Simulation summary

- Al4 As1 Sb3 (#215), Pb-on-Al substitution (PbAl), ordered phase of the alloy: r2SCAN+rVV10 Bader charge on Pb for defect charge state q = +1 0.35 e, Bader charge on Pb for defect charge state q = 0 0.37 e, Bader charge on Pb for defect charge state q = -1 0.41 e
- β-PbF$_{2}$ (111) facet, top Pb atom (originally bonded to 7 F) carrying 1 Me2amd (the surface has 1 F fewer; Me2amd = N,N'-dimethylacetamidinate), cell area 1.35 nm²: r2SCAN+rVV10 net Bader charge on the Pb atom 1.55 e, combined Bader charge of the ligands -0.69 e, outward displacement of the Pb atom -0.17 Å, d$_{min}$(Pb–surface) 2.38 Å, number of remaining Pb–surface bonds 6
- As$_{2}$Se$_{3}$ (arsenic triselenide) (#12), Pb-on-As substitution (PbAs), Wyckoff position 4i, 3-fold coordinated by Se, average bond length 2.47 Å: r2SCAN+rVV10 Bader charge on Pb for defect charge state q = -1 0.89 e
- Ge4 S3 Se1 (#2), Pb-on-Ge substitution (PbGe), ordered alloy, Wyckoff position 2i, coordinated by 3 S at an average distance of 2.44 Å: r2SCAN+rVV10 Bader charge on Pb for defect charge state q = 0 1.02 e